Computed values

[r²SCAN] S substituting for Ti at the (011) twin boundary in C54 TiSi2, 0.88 solute atoms per nm², with a the shortest axis and c the longest: d_min(S-Si) = 2.26 Å, d_min(S-Ti) = 2.67 Å, q_Bader(S solute) = -1.17 e, additional expansion perpendicular to the boundary plane vs. the clean boundary = 0.04 Å